DFT results

| Formula | Space group | System | Functional | Longest distance from Pt to its first shell of neighbours [Å] | Strain normal to the (100) plane [%] |
|---|---|---|---|---|---|
| W6CoPtNi4 | Amm2 | -3% biaxial strain in the (100) plane | r2SCAN | 2.732 | 1.927 |